First-principles data

| crystal | space group | system | observed | theory | remark | formation enthalpy [eV atom⁻¹] |
|---|---|---|---|---|---|---|
| RbMg4PAs2 | P4/mmm, tetragonal | - | - | PBEsol | - | -0.63 |
| BeTl2GeTe4 | I-42m, tetragonal | ordering with I-42m symmetry, 33% of pairs unlike | - | LAK | doubtful: it includes the strain energy of another functional's geometry | -0.19 |
| CuSn2 | Fm-3m, cubic | - | - | vdW-DF-C09 | - | 0.06 |
| La2FeAlSe6 | Fm-3m | - | - | PBEsol | - | -0.98 |
| BiGaSeO6 | P312, trigonal | - | - | PBEsol | doubtful: two programs disagree under PBEsol | -1.25 |
| ZnSnP2 | Aem2, orthorhombic | - | ZnSnP2 (I-42d): formation enthalpy -86.6 kJ/mol | PET-OMat-S (machine-learned potential) | - | -0.18 |
| CsCdCl2Br | P4/mmm, tetragonal | - | - | PBEsol | - | -1.47 |
| C7H5Sb | Pc, monoclinic | - | - | rVV10 | doubtful: the cell isn't fully relaxed | 0.26 |
| RbClF6 | R-3m, rhombohedral | - | - | SevenNet-0 (machine-learned potential) | doubtful: it relaxed to a cell whose proportions differ from the given one's by over 8% | -1.22 |
| Hf8Ta | I4/mmm, tetragonal | - | - | MACE-MPA-0 (machine-learned potential) | - | 0.10 |
| In3SiN | Cmcm, orthorhombic | - | - | r2SCAN | doubtful: it includes the strain energy of another functional's geometry | 0.39 |
| In2VCl5Br | I4mm, tetragonal | - | - | PBEsol | - | -1.03 |
| PdCoNi4 | Pmmm, orthorhombic | - | - | SCAN+rVV10 | doubtful: it includes the strain energy of another functional's geometry | 0.02 |
| Rb3KIn4Sb4H4 | R3m, rhombohedral | - | - | r2SCAN | - | -0.39 |
| Ni6Pd2Sn3Sb | Pmm2 | - | - | LDA | doubtful: it includes the strain energy of another functional's geometry | -0.21 |
| NbCr3Al2C2 | P3m1 | - | - | SevenNet-l3i5 (machine-learned potential) | - | -0.27 |
| InGaAl2O6 | Cm, monoclinic | - | - | LDA | doubtful: it includes the strain energy of another functional's geometry | -2.67 |
| Lu6TeO12 | R-3 | - | - | MACE-MPA-0 (machine-learned potential) | - | -3.38 |
| CaBiF6 | P3 | - | - | r2SCAN | doubtful: it includes the strain energy of another functional's geometry | -2.89 |
| Mg2AgAu3Cu10 | Cm | - | - | PET-MAD-S 1.6 (machine-learned potential) | - | 0.00 |
| AlYMg2 | Fm-3m | - | - | WC | - | -0.07 |
| K2MgZrSe3S | P1, triclinic | - | - | SCAN | doubtful: it includes the strain energy of another functional's geometry | -1.57 |
| CaZnCdSeO6 | R3, rhombohedral | - | - | LDA | - | -1.64 |
| BaSr2Sc2O6 | I4/mmm, tetragonal | - | - | MACE-MPA-0+D3(BJ) (machine-learned potential) | - | -3.29 |